Calculated properties

formula & method & Hirshfeld charge of Mo in the first reactant [e] & length of the reacting H–F bond in the second reactant [angstrom] & Mayer bond index for the H-F bond that reacts in the second reactant \\
\hline
vapor-phase HF addition to MoOCl₄ producing Mo(OH)Cl₄F & ωB97X-D3(BJ) & 0.82 & 0.93 & 0.97 \\